Computed values

1. cobalt (P6_3/mmc), step along [-12-10] on the (10-10) surface, (20-21) vicinal slab, no reconstruction, step height 1 layer, terrace width 7.9 Å, short first interlayer spacing on the terrace, second-lowest-energy step-edge termination (PBEsol), minimum coordination number 6 at Co: LDA on rescaled PBEsol geometries (remark: such dipoles came out smaller than the few measured ones) step-edge dipole p_step per unit cell along the step (positive if the work function drops) 0.191 D